Computed values

Crystal  Symmetry  Case  Theory  Remark  Result
CdPb3S3Se  R3m  -  DFT-PBEsol  doubtful  mean electronic relative permittivity 7.809; long-wavelength refractive index (mean over directions) 2.795
Mn2CoAl  F-43m  +1% strain applied along the [001] axis  PBEsol+DMFT  -  largest lasting moment of a d shell in the paramagnet 3.153 μB; largest instantaneous moment of a d shell 3.411 μB
Ti3TaNi2  Fmm2  -  DFT-r2SCAN  -  electron-phonon coupling constant λ 0.734; electrons' mean free path at 300 K 1.708 nm
At2Cl  C2  same cell size and shape as At2Br  DFT (LDA)  without LO-TO splitting  top optical phonon 236 cm-1
K2HfF4BrCl  Cm  -  PET-MAD-S 1.6 (machine-learned potential)  -  elastic Debye temperature 211.1 K
Ba2SrIn2As4  C2/m  -  DFT-r2SCAN  -  volume 30 Å³/atom
La4Ni2Zn2BC  I4/mmm  -  HSEsol+SOC  -  volume 21 Å³/atom
TiPtNi2  Cmcm  -  DFT-r2SCAN  -  lattice constant a 5.278 Å; lattice constant b 9.039 Å; lattice constant c 4.248 Å; density 11.81 g/cm³; mean distance to the nearest neighbour 2.541 Å